First-principles data

According to RPBE//r²SCAN+rVV10, the reaction CH3* → CH2* + H* (decomposition of an adsorbed fragment; the group's H moves to a surface N atom that is three or more bonds from its site, and its C atom bonds to a surface Ga atom that is two bonds from its site) at two bonded surface atoms (Ga-CH3 and N-H) on otherwise clean GaN(10-10) surface (lateral cell area of 1.32 nm²) (remark: not checked against measurements) has a reaction energy of 0.18 eV. According to optB88-vdW//rev-vdW-DF2, SiFI* → SiF* + I* on Ni/Si-terminated NiSi(111) (remark: not checked against measurements; the surface itself rearranges; an adsorbate has partly split) has a reaction energy (each species adsorbed separately) of -0.70 eV. At the optB88-vdW//rev-vdW-DF2 level, CH3C(CH3)NCCH3(ads) → CH3C(CH2)NCCH3(ads) + H(ads) on Al-terminated θ-phase CuAl2(001) (remark: not checked against measurements) shows a reaction energy (each species adsorbed separately) of 0.05 eV. According to optB88-vdW//r²SCAN+rVV10, the reaction SiMe3(NMe2) → SiMe3* + NMe2* (SiMe3(NMe2) = (dimethylamino)trimethylsilane) on amorphous Al2O3 with 7.2×10¹⁴ OH/cm² (slab cell with a surface area of 1.11 nm²) (remark: not checked against measurements; one patch of a glass that a learned potential made; the slab has a lower form) has a reaction energy (from the separated reactants to the adsorbed products) of -0.19 eV. At the rev-vdW-DF2//r²SCAN+rVV10 level, the reaction Zn (adatom) + In (top layer) → Zn (top layer) + In (adatom) (an adatom's exchange into the top layer) on clean (10-10) face of InN (lateral cell area of 1.61 nm²) (remark: not checked against measurements) shows a reaction energy of -0.75 eV. According to RPBE//r²SCAN+rVV10, the reaction 2 SiC4H11O3* → SiC4H10O3* + C4H10 + SiH2O3* at a full inhibitor layer of butyltrihydroxysilane (bound by Si(nBu)(OH)3 → SiC4H11O3* + ½ H2; 5.4 per nm²) on clean W(110) surface (slab cell with a surface area of 1.48 nm²) (remark: r2SCAN+rVV10 missed its lab check on layers' densities and losses; other bonds change too; the products may lie far above their lowest places) has a reaction energy (to the adsorbed products) of -0.92 eV. At the rev-vdW-DF2 level, the reaction cyclo[CH2CH2CH2CHCHCH]* → chd* + H* on Al-terminated RuAl(100) (chd: 1,3-cyclohexadiene) (remark: not checked against measurements) shows a reaction energy (each species adsorbed separately) of 0.11 eV. At the rev-vdW-DF2 level, the elementary step HCO* → CH* + O* on the Ru/Si-terminated (110) surface of RuSi in the CsCl structure type (remark: not checked against measurements) shows a reaction energy (each species adsorbed separately) of -0.38 eV.